Computed values

compound  symmetry  system  functional  remark  result
a single Ag adatom at a close-packed step of Rh(100)  -  -  transition-state theory on r2SCAN+rVV10 with PBEsol's prefactor  this method missed its lab check on barriers; the program warned about an electronic state; the slab's magnetism may be an artefact  per-path rate constant for adatom hopping on the terrace at 25 °C 17000 s⁻¹; per-path rate constant for adatom hopping on the terrace at 100 °C 750000 s⁻¹; per-path rate constant for adatom hopping on the terrace at 250 °C 5.5e+07 s⁻¹; per-path rate constant for adatom hopping on the terrace at 400 °C 6e+08 s⁻¹
CF₃C(O)CO(ads) → CC(CF₃)O(ads) + O(ads) on the Ir(100) surface  -  -  harmonic transition-state theory on r2SCAN+rVV10//rev-vdW-DF2  the same calculation in rev-vdW-DF2 missed its lab check on barriers  log10 of the forward rate constant in s⁻¹ at 200 °C 2.8; log10 of the forward rate constant in s⁻¹ at 300 °C 4.5; log10 of the forward rate constant in s⁻¹ at 400 °C 5.7; log10 of the backward rate constant in site⁻¹ s⁻¹ at 300 °C and unit coverages 3.9
amorphous ternary oxide containing gallium and zinc in a mole ratio of 5 to 1  -  Ga atom (bonded to 4 O; 2.59 Å from the defect) at interstitial H (charge +1; as a hydroxyl; nearest metals Ga at 2.3 Å, Ga at 2.4 Å, Ga at 2.5 Å, Ga at 2.6 Å and Ga at 3.4 Å)  r²SCAN  such values missed their lab check; a learned potential made the glass; includes a lasting rearrangement of the glass  gallium-71 quadrupolar coupling C_Q 23.1 MHz; asymmetry parameter of the nuclear quadrupole interaction 0.65
WC (tungsten carbide)  No. 187  Fe diffusing by the vacancy mechanism, on W's site, paired with a vacancy of W, rich limits set by the pure elements or spontaneous vacancies, ignoring other compounds  PBEsol on r2SCAN geometries  the same calculation in r2SCAN missed its lab check; diffusion in real samples may be far faster  W-rich activation energy for diffusion via equilibrium vacancies 10.37 eV; C-rich activation energy for diffusion via equilibrium vacancies 9.88 eV
tetragonal GeO₂  -  Ga-for-Ge substitution, net spin 1 μB at charge 0 and 0 μB at charge -1  DD-r2SCAN + one-dimensional multiphonon theory with HSE06 coupling  the carrier changes its orbital on the way; from an extrapolated curve; near or past the s-wave limit, so it only shows fast capture; such values missed their lab check badly, and real capture can be far faster  direct MPE hole capture cross section at 300 K (initial charge -1) 9.3e-13 cm²
SiO2 on the polar faces of GaN  -  O vacancy (charge +2; 1.7 Å into the amorphous SiO2 from the interface at the N face (000-1) of GaN; nearest its centre are O at 0.8 Å, Si at 1.5 Å and Ga at 1.8 Å) in a stack  PBEsol on HSE06 geometries  atoms' shifts narrowly missed their lab check; one small model of the interface; atoms move off their sites  change in initial-state O 1s binding energy caused by the defect at one atom 2.6 Å from its centre 1.15 eV; change in initial-state N 1s binding energy caused by the defect at one atom 2.8 Å from its centre 1.03 eV; change in initial-state O 1s binding energy caused by the defect at one atom 2.9 Å from its centre 1.71 eV; change in initial-state N 1s binding energy caused by the defect at one atom 3.0 Å from its centre 1.36 eV; change in initial-state O 1s binding energy caused by the defect at one atom 3.2 Å from its centre 0.77 eV; change in initial-state Ga 2p binding energy caused by the defect at one atom 3.3 Å from its centre 1.08 eV
SiH₂Cl₂* → SiH₂Cl* + Cl* on Si-terminated IrSi(011) (b < a < c) with 7.6 Si nm⁻² preadsorbed  -  1.57 nm² cell  harmonic transition-state theory on optB88-vdW//rev-vdW-DF2  the same calculation in rev-vdW-DF2 missed its lab check on clean surfaces' barriers  log10 of the forward rate constant in s⁻¹ at 200 °C 6.6; log10 of the forward rate constant in s⁻¹ at 300 °C 7.5; log10 of the forward rate constant in s⁻¹ at 400 °C 8.1; log10 of the reactive uptake coefficient per gas-surface collision at T = 300 °C -4.1
hexagonal La₂O₃  No. 164  C-for-O substitution, net spin 1 μB at charge +5 and 0 μB at charge +4, in a metastable form at charge +4  r2SCAN + one-dimensional multiphonon theory with HSE06 coupling  one charge is never the lowest (negative U); an unsure charge correction; other routes probably dominate; such values missed their lab check badly, and real capture can be far faster  direct non-radiative multiphonon capture cross-section for electrons at 300 K, defect initially in charge state +5 7.9e-17 cm²
amorphous oxide with a metal composition of In:Ga:Zn = 4:1:1  -  O atom (neighbours In at 2.04 Å (which has 6 O), In at 2.07 Å (5 O), In at 2.18 Å (6 O)), defect-free, quenched sample 6, 1 eV broadening, energy scale calibrated to ZnO's measured peak  r2SCAN with a full core hole  not checked against measurements; a learned potential made the glass  O K-edge absorption intensity at the top of peak 1 of 2 (as a cross section) 1.16 Mb; oxygen K-edge photoabsorption cross section at peak 2 of 2 0.81 Mb
Si  -  pair made of an In substitutional and an Au substitutional, charge 0, spin 1, about C3v symmetry, nucleus: Si with 4 Si at 2.35 to 2.36 Å, 5.93 Å from the atom with the most spin, mean of 6 alike  PBEsol on HSE06 geometries  the ground state is unsure; the isotropic part lacks core polarization  A_iso(²⁹Si) -7.61 MHz; axial spin-dipolar term b of the ²⁹Si A-tensor (A∥ = a_iso + 2b) -1.88 MHz
amorphous ternary oxide containing gallium and zinc in a mole ratio of 2 to 1  -  Ga atom (with a share of the trapped electrons; neighbours O at 1.83, 1.89 and 1.90 Å; nearest metal Ga at 2.47 Å; 1.27 Å from the defect) at an O vacancy with one H 3.5 Å away (charge -1; as H on metal; the missing O was bonded to 2 Ga and 1 Zn; the metals nearest to the vacant site are Ga at 1.3 Å, Ga at 1.8 Å, Zn at 2.1 Å, Ga at 3.2 Å and Ga at 3.5 Å)  HSE06 ΔSCF on r2SCAN geometries  not checked against measurements; a learned potential made the glass; metals trap two of the electrons; without the cell's charged background, about 0.2 eV higher per unit of positive charge  Ga 2p chemical shift in binding energy, referenced to the average of all Ga sites in the defect-free film -0.98 eV
GaN (gallium nitride)  -  Co-for-Ga substitution, charge +1, spin 5/2, about C3v symmetry, nucleus: N with 1 Co at 1.91 Å and 3 Ga at 1.98 to 1.99 Å, 1.91 Å from the atom with the most spin, mean of 3 alike  HSE06  -  local p-channel spin population (PAW-sphere projection) 0.248 electrons
surface reaction cyclo[CCHCHCHCH]ad → cyclo[CCCHCHCH]ad + Had on Al/Cu-terminated θ-CuAl₂(101)  -  -  RPBE//rev-vdW-DF2  not checked against measurements  ΔE of reaction with adsorbates at infinite separation 0.34 eV
cubic diamond (C)  -  N substitutional, charge -1, C3v symmetry, atom: the defect's N, with 3 C as neighbours  RPBE at r2SCAN's lattice  -  highest single-atom vibrational wavenumber with all other atoms frozen 1008 cm-1
CdTe (cadmium telluride)  -  pair made of the H interstitial and a Na-for-Cd substitution, in its lowest form at each charge  HSE06  not checked against measurements  relaxation volume of the defect with charge 0 11.5 Å3; strain derivative of the formation energy in charge state 0 under tensile biaxial strain in the (001) plane -20 meV/%; lowest slope of formation energy vs. tensile strain among defect orientations, uniaxial stress along [110], charge 0 -23 meV/%; strain derivative of the defect formation energy for uniaxial stress along [110] (tensile strain positive), charge state 0, maximum over defect orientations 3 meV/%
amorphous ternary oxide containing indium and gallium in a mole ratio of 2 to 1  -  O atom (bonded to 3 In and 1 Ga at 1.81 to 2.63 Å), defect-free, quenched sample 3  r2SCAN with semicore states  such values missed their lab check; a learned potential made the glass  nuclear quadrupole coupling constant C_Q of ¹⁷O 3.12 MHz